Computed values

Ni on the Pd site (Ni_Pd) in Y3Ir2Pd [C2/m, no. 12] (1/4 substitution) was studied in TM (remark: doubtful: it includes the strain energy of another functional's geometry), where its substitution energy E_sub equals 1.06 eV.
A neutral O vacancy (site 4 of 5) in La2BiO5 [C2] (32-atom cell, from the pure elements) was studied in r2SCAN+D3(BJ)-ATM (remark: doubtful: it includes the strain energy of another functional's geometry), where its E_f equals 1.16 eV.
The (11-20) surface plane of ordered In0.5Al0.5Te [R3m, no. 160] (4.1 Å thick film) was studied in DFT-r2SCAN, where its γ_surf equals 0.05 J m-2.
LuPdSi [Fdd2, no. 43] was studied in DFT-r2SCAN, where its V/N equals 19.2 A^3/atom.
Within DFT-r2SCAN, Ir4InSe8 [I-4m2] is found to have an a-axis length of 7.519 angstrom and a unit-cell edge length c of 10.63 angstrom.
Within DFT (LDA), ordered Sn0.25Ge0.75 [P3m1, no. 156] is found to have a density of states within about 0.4 eV of the Fermi energy of 0.154 states/eV per atom.
Ba2PtZn2 [C2/m] was studied in DFT (LDA), where its density of states within about 0.4 eV of the Fermi energy equals 0.609 states/eV per atom.
The (010) surface of Ga5PAs3Sb [Cm] (6.0 Å film) was studied in DFT-PBEsol, where its γ_surf equals 0.70 J m-2.